DFT results

* Br3Cu4S (space group Pmn21): r2SCAN meta-GGA average Bader volume of Cu 14.9 Å³, average Bader volume of S 23.8 Å³, average Bader volume of Br 29.3 Å³
* Cu6GaSi (space group P-6m2): r2SCAN meta-GGA Cu 3d projected DOS at the Fermi level (states/eV per Cu atom) 0.12, Ga 4s projected DOS at the Fermi level (states/eV per Ga atom) 0.078, Ga 4p projected DOS at the Fermi level (states/eV per Ga atom) 0.53, Si 3p projected DOS at the Fermi level (states/eV per Si atom) 0.45